Calculated properties

At the r²SCAN level, the La-Rh-Ga compound LaRh₃Ga₂ in P6/mmm (remark: has imaginary modes) shows a lowest phonon frequency ω_min (imaginary shown as negative) of -25 cm-1 and a maximum phonon wavenumber of 310 cm-1.